Neutral Li_{i} in strontium hafnate (space group R-3) (simulation box of 30 atoms) was studied in GGA-PBEsol (remark: doubtful: the k-mesh, or the interpolation on it, may be too coarse), where its total magnetization of the cell equals 0.125 μ_B and its largest atomic spin magnetic moment equals 0.007 μ_B.

The (100) surface of tetragonal BaO2 (space group I4/mmm) (3.8 Å film) was studied in TASK, where its VBM depth below vacuum equals 3.9 eV.

In_{Ga} (12-fold site) in Ga3N2Y7 (space group P2/m) (1-in-6 replacement) was studied in r²SCAN, where its substitutional energy equals -0.2 eV.

Within r²SCAN, CaN2O4SrTa2 (space group Pm) is found to have a mean nearest-neighbour (NN) distance of strontium for a coordination number of 12 of 2.861 angstrom and a mean nearest-neighbour (NN) distance of calcium for a coordination number of 12 of 2.858 angstrom.

Neutral V_{S} (next to 2 Mo and 1 Ta) in a sheet of Mo2S6Ta (simulation box of 27 atoms) was studied in LDA, where its electronic DOS in a window of about ±0.4 eV centered on the Fermi energy equals 0.295 states/eV per atom.

Within BEEF-vdW, Li_{Si} in dizirconium silicide (space group I4/mcm) (1-in-8 replacement) is found to have an electronic DOS in a window of about ±0.4 eV centered on the Fermi energy of 0.761 states/eV per atom.

Within GGA-PBEsol, a neutral Ta vacancy in VTaCSi (space group P-3m1) (32-atom cell, from the pure elements) is found to have an E_f of 3.0 eV.

Within r2SCAN+rVV10, P substituting for O (site 2 of 2) in CaNi4O8 (space group R-3m) (12.5% P) is found to have a total magnetization of the cell of 1 μ_B.